Simulation summary

| formula | space group | system | theory | remark | result |
|---|---|---|---|---|---|
| α-quartz silica | - | Mg<sub>Si</sub>–Vac<sub>O</sub> pair, net spin moment: 0 μB for charge +2, 1 μB for charge +1, metastable defect configuration for charge +1 | r2SCAN | it has rearranged away from the named sites; an unsure charge correction; such energies were too low in their lab check | vertical photoluminescence energy for electron capture at charge +2 1.56 eV; vertical absorption energy for exciting a valence band electron to the defect at charge +2 5.05 eV |
| niobium nitride | P-6m2, No. 187 | Sn diffusion via vacancies, replacing nitrogen, with a nitrogen-site vacancy as its partner | optB86b-vdW on r2SCAN geometries | the same calculation in r2SCAN missed its lab check; an upper bound | Q at fixed vacancy concentration 3.20 eV |
| MoC | P-6m2 | Hf migration by the vacancy mechanism, on Mo's site, paired with a vacancy of Mo | PBEsol on r2SCAN geometries | not checked against measurements; activation energies built on it missed their lab check | E<sub>m</sub> in the (001) plane 3.17 eV; upper bound on the 3D migration barrier 3.23 eV; energy of the highest solute–vacancy exchange transition state above the lowest-energy solute–vacancy pair 1.78 eV |
| non-crystalline In–Ga–Zn oxide with [In]:[Ga]:[Zn] = 3:2:1 | - | O atom (bonded to 1 In and 3 Ga; 2.42 Å from the defect) at interstitial H (charge -1; as H on metal; nearest metals In at 1.8 Å, Ga at 2.0 Å, Zn at 2.0 Å, Ga at 2.8 Å and Ga at 3.1 Å) | HSE06 on r2SCAN geometries | such values missed their lab check; a learned potential made the glass; usually not the lowest form at this charge | NQCC C_Q for ¹⁷O 5.06 MHz |
| Al(dmap)I2 adsorbed on Al/Cu-terminated θ-CuAl2(101) | - | dmap: 1-dimethylamino-2-propoxide | detailed balance with unit sticking on r2SCAN+rVV10//rev-vdW-DF2 | the same calculation in rev-vdW-DF2 missed its lab check on binding energies; some starts fell apart, so it may be short-lived | base-10 logarithm of the desorption rate constant in s⁻¹ at 200 °C 1.0; base-10 logarithm of the desorption rate constant in s⁻¹ at 300 °C 4.0; base-10 logarithm of the desorption rate constant in s⁻¹ at 400 °C 6.1 |
| HBr/a-Al<sub>2</sub>O<sub>3</sub> (coverage 9.9 nm⁻², clean starting surface) | - | surface area of 1.11 nm² per cell | r2SCAN+rVV10 | a rebuilt layer, which a real surface needn't reach; from a provisional projection; one patch of a glass that a learned potential made | mean ICOHP of the intact O–Al back bonds before modification, for surface O bonded to 1 H of the added atoms -6.14 eV; average O-Al back-bond ICOHP after surface modification (unbroken bonds, surface O with 1 added H) -5.34 eV |
| wurtzite ZnS containing 16.7 at.% cadmium relative to total cations | - | zero pressure, one Zn<sub>40</sub>Cd<sub>8</sub>S<sub>48</sub> SQS | LDA | not checked against measurements | longitudinal wave velocity along the c axis at constant electric displacement 5.79 km s⁻¹ |
| 3C-silicon carbide | - | diffusion of Si-site P via Si vacancies, path: the lowest for long-range travel, charge 0 | r2SCAN | a rival form or path lies close; not checked against measurements | E<sub>m</sub>(ΔV/V<sub>0</sub> = -1.5%, hydrostatic strain) 4.673 eV; E<sub>m</sub>(ΔV/V<sub>0</sub> = +1.5%, hydrostatic strain) 4.279 eV; diffusion barrier with -2% equibiaxial strain applied in the (001) plane (most favourable orientation) 4.637 eV; diffusion barrier with +2% equibiaxial strain applied in the (001) plane (most favourable orientation) 3.988 eV; E<sub>m</sub> under [110] uniaxial stress at -1% strain (most favourable orientation) 4.631 eV; E<sub>m</sub> under [110] uniaxial stress at +1% strain (most favourable orientation) 4.448 eV |
| copper diffusion along the Σ11 (113)[1-10] symmetric tilt grain boundary in face-centered cubic rhodium | - | - | PBEsol | the same calculation in r2SCAN missed its lab check | substitutional Cu energy relative to the most stable Cu site there 0.00 eV; energy of the Cu_Rh–V_Rh pair relative to the most stable Cu state there 1.72 eV; energy penalty for Cu as an interstitial or interstitialcy relative to its most stable state there 2.82 eV |
| gaseous PdS | - | name: palladium monosulfide | G0W0@ωB97X-D3(BJ)//ωB97X-D3(BJ) | not checked against measurements | vertical ionization energy from occupied level 7 (counted from the HOMO, degenerate levels as one) 11.9 eV; vertical ionization energy from occupied level 8 (counted from the HOMO, degenerate levels as one) 12.4 eV; vertical ionization energy from occupied level 9 (counted from the HOMO, degenerate levels as one) 20.0 eV; vertical ionization energy from occupied level 10 (counted from the HOMO, degenerate levels as one) 21.8 eV |
| a shorted capacitor of monoclinic (P21/c) HfO2 (001) between Pt(110) electrodes | - | 8 cation planes thick, clamped to the polar phase's lattice, twofold axis a along the polar phase's long axis, fcc Pt strained to fit the film, abrupt single-domain model | LDA on r2SCAN+rVV10 geometries | not checked against measurements; the electrode is strained by up to 6.2%; an electrode reconstructed; an electrode reconstructed in the reference capacitor | relative energy E<sub>rel</sub> (reference: same electrode/film/electrode stack with a polar film) -28 meV per formula unit; combined interface and field term in the energy relative to the polar-film capacitor 0.17 J/m2 |
| a bilayer of H-MoSTe (S-Mo-Te from the bottom) in AbA CbC stacking | - | sites lettered from the bottom, anions in capitals | optB86b-vdW | not checked against measurements; rough, as the gap is nearly or fully closed | potential step ΔV (upper minus lower vacuum) 2539.9 mV; interlayer shear mode (SM) frequency for rigid layers 12.8 cm^-1; rigid-layer compressional mode frequency 27.5 cm^-1 |